DFT results

Within LDA, La-doped tetragonal (P42/nmc) HfO₂ with La on 12.5% of cation sites and compensating vacancies on 3.12% of O sites (epitaxially strained to the (111) plane of the polar phase at +2% biaxial strain, in its own lowest-energy orientation, single Hf₂₈La₄O₆₂ SQS) (remark: the same calculation in r2SCAN+rVV10 missed its lab check; the tetragonal cell is distorted, and is tetragonal only on average) is found to have an energy relative to the monoclinic film of -60.6 meV per formula unit.

La-doped antipolar orthorhombic Pbca ZrO₂ with 12.5% La on the cation sites and 3.12% charge-compensating O vacancies on the O sites (epitaxially strained to the (111) plane of the polar phase at +2% biaxial strain, in its own lowest-energy orientation, single Zr₂₈La₄O₆₂ SQS) was studied in HSE06 on r2SCAN+rVV10 geometries (remark: not checked against measurements), where its energy relative to the monoclinic film equals -13.7 meV per formula unit.

Sr-doped tetragonal (P42/nmc) ZrO₂ with Sr on 6.25% of cation sites and compensating vacancies on 3.12% of O sites (epitaxially strained to the (111) plane of the polar phase at +2% biaxial strain, in its own lowest-energy orientation, single Zr₃₀Sr₂O₆₂ SQS) was studied in HSE06 on r2SCAN+rVV10 geometries (remark: the same calculation in r2SCAN+rVV10 missed its lab check), where its energy relative to the monoclinic film equals -19.8 meV per formula unit.